Calculated properties

formula, space group, case, method, result, measured
tetragonal Ag3AlP2, "I-42d, No. 122", -, r2SCAN+rVV10, density 6.33 g/cm³; energy above competing phases 214 meV/atom; cohesive energy 3.43 eV/atom, -
orthorhombic RuAl2Sn4, "Pmma, No. 51", -, DFT (r2SCAN), density 5.99 g/cm³; energy above competing phases 158 meV/atom; cohesive energy 3.96 eV/atom; states at Fermi level 0.24 per eV per atom, -
cubic Rh2BeSi, "Fm-3m, No. 225", -, DFT (r2SCAN), density 8.75 g/cm³; energy above competing phases 6 meV/atom; cohesive energy 5.69 eV/atom; states at Fermi level 0.23 per eV per atom, -
cubic Sc3BBi, "Pm-3m, No. 221", -, DFT (r2SCAN), density 5.77 g/cm³; cohesive energy 4.76 eV/atom; states at Fermi level 0.557 per eV per atom, -
monoclinic LiSr3OsO6, "C2, No. 5", -, DFT (r2SCAN), density 5.40 g/cm³; energy above competing phases 172 meV/atom; cohesive energy 5.22 eV/atom, -
orthorhombic Ba2NiAs2, "Cmcm, No. 63", -, DFT (r2SCAN), density 6.10 g/cm³; energy above competing phases 172 meV/atom; cohesive energy 3.78 eV/atom; states at Fermi level 0.34 per eV per atom, -
orthorhombic Fe5Si3, "Cmmm, No. 65", spin-unpolarized, DFT (r2SCAN), density 7.40 g/cm³; cohesive energy 4.69 eV/atom; states at Fermi level 0.605 per eV per atom, "Fe5Si3 (hexagonal, P63/mcm): density 6.55 g/cm³"
rhombohedral Li4BaTe3, "R-3m, No. 166", -, r2SCAN+rVV10, density 4.06 g/cm³; energy above competing phases 14 meV/atom; cohesive energy 3.42 eV/atom, -
monoclinic CoNbF6, "P21/c, No. 14", -, r2SCAN+U, density 3.83 g/cm³; energy above competing phases 41 meV/atom, -
monoclinic BiRuF7, "P21/c, No. 14", -, r2SCAN+rVV10, density 6.40 g/cm³; energy above competing phases 26 meV/atom; cohesive energy 3.96 eV/atom, -
orthorhombic NaAgSiF6, "Immm, No. 71", -, DFT (r2SCAN), density 3.17 g/cm³; energy above competing phases 119 meV/atom; cohesive energy 4.33 eV/atom, -
Cr2Cu5Ga3, P21/m, -, DFT (r2SCAN), density 8.04 g/cm³; energy above competing phases 33 meV/atom; cohesive energy 3.57 eV/atom; states at Fermi level 0.28 per eV per atom, -
tetragonal Ti6Sn2O, "I4/mmm, No. 139", -, DFT (r2SCAN), density 6.16 g/cm³; energy above competing phases 63 meV/atom; cohesive energy 5.04 eV/atom; states at Fermi level 0.70 per eV per atom, -
trigonal FePd2Al3, "P-3m1, No. 164", -, DFT-LDA, density 7.54 g/cm³; energy above competing phases 95 meV/atom; states at Fermi level 0.54 per eV per atom, -
monoclinic Al3SbO6, "C2/m, No. 12", -, r2SCAN+rVV10, density 4.31 g/cm³; energy above competing phases 30 meV/atom; cohesive energy 5.98 eV/atom, -
monoclinic In2AlAsSe3, "Cm, No. 8", -, r2SCAN+rVV10, density 4.96 g/cm³; energy above competing phases 34 meV/atom; cohesive energy 3.56 eV/atom, -